Simulation summary

Q: What does ωB97M-V//ωB97X-D3(BJ) give for the electron-induced heterolytic cleavage GaCl2(AsH3) → GaCl(AsH3)⁺ + Cl⁻ in the gas phase (remark: not checked against measurements)?
A: The thermochemical threshold energy at 0 K is 7.06 eV.

Q: What does PBE0-D3(BJ)//ωB97X-D3(BJ) give for dissociative ionization of gaseous IF by electron impact to form I⁺ + F + 2 e⁻ (remark: not checked against measurements)?
A: The thermochemical threshold energy at 0 K is 12.98 eV.

Q: What does ωB97M-V//ωB97X-D3(BJ) give for dissociative ionization of gaseous SeF by electron impact to form Se⁺ + F + 2 e⁻ (remark: not checked against measurements)?
A: The thermochemical threshold energy at 0 K is 13.15 eV.

Task: estimate the r2SCAN-D4//ωB97X-D3(BJ) result for the electron-induced heterolytic cleavage TaOF → TaO⁺ + F⁻ in the gas phase (remark: not checked against measurements).
Answer: thermochemical threshold energy at 0 K 10.64 eV

Task: estimate the CCSD(T)//ωB97X-D3(BJ) result for the gas-phase dissociative electron attachment e⁻ + AlMe2(NMe2) → AlMe2 + NMe2⁻ (remark: not checked against measurements).
Answer: thermochemical threshold energy at 0 K 3.64 eV

Task: estimate the r2SCAN-D4//ωB97X-D3(BJ) result for the gas-phase dissociative ionization e⁻ + Ru(EtCp)(dmpd) → Ru(dmpd) + EtCp⁺ + 2 e⁻ (dmpd: 2,4-dimethylpentadienyl) (remark: not checked against measurements; a ground state's spin is unsure).
Answer: thermochemical threshold energy at 0 K 12.96 eV

Task: estimate the B2GP-PLYP-D3(BJ)//ωB97X-D3(BJ) result for the gas-phase dissociative ionization e⁻ + PH(NMe2) → P(NMe2)⁺ + H + 2 e⁻ (remark: not checked against measurements).
Answer: thermochemical threshold energy at 0 K 9.87 eV

Task: estimate the ωB97M-V//ωB97X-D3(BJ) result for the gas-phase ion-pair formation e⁻ + HfMeCl2 → HfCl2⁺ + CH3⁻ + e⁻ (remark: not checked against measurements).
Answer: thermochemical threshold energy at 0 K 10.64 eV